Computed values

Q: What does mBJ give for SrCa2TeN4 (Pmn21, #31)?
A: The median of the energy distribution of optical transitions is 7.725 eV.

Task: estimate the DFT (PBEsol) result for Mg2Zn2S2TeSe (Pm) (on the lattice of Mg2Cd2S2TeSe).
Answer: median of the energy distribution of optical transitions 5.046 eV

Q: What does DFT (PBEsol) give for Mg4PbSiO8 (P3m1)?
A: The median of the energy distribution of optical transitions is 8.304 eV.

Task: estimate the r²SCAN+D3(BJ) result for TiZr2S5Se (Cm, #8) (-0.75% biaxial strain in the (001) plane).
Answer: median of the energy distribution of optical transitions 3.198 eV, elastic strain energy 0.798 meV per atom and average in-plane stress (tensile positive) -0.671 GPa